| Compound | System | Theory | Remark | Mean O-Si ICOHP (added O bonded to 2 Si) [eV] | Mean O-Si bond order ICOBI (added O bonded to 2 Si) |
|---|---|---|---|---|---|
| (2×1)-reconstructed Si₀.₅Ge₀.₅(100) surface with every dimer atom capped by a single Cl, after adsorbing 13.1 × 10¹⁴ O atoms/cm² | 1.23 nm² surface cell | r²SCAN+rVV10 | a rebuilt layer, which a real surface needn't reach; from a provisional projection; one random arrangement of the alloy | -8.74 | 0.75 |